First-principles data

Q: What does r2SCAN+rVV10 give for one Li adatom on free-standing monolayer 1H-MoS2 carrying a columnar O double substitution of S (saddle-point geometry for through-sheet diffusion) (remark: the spin state depends on the k-mesh)?
A: The Hirshfeld atomic spin moment, Li is 0.07 μB and the N↑ − N↓ is 3 μB.

Task: estimate the r2SCAN+rVV10 result for one Li atom on free-standing nanoporous graphene with a H-terminated one-ring pore (6 C atoms removed, 6 rim atoms each bonded to one H) (in its adsorbed configuration) (remark: the spin state depends on the k-mesh).
Answer: Hirshfeld atomic spin moment, Li 0.00 μB and N↑ − N↓ 0 μB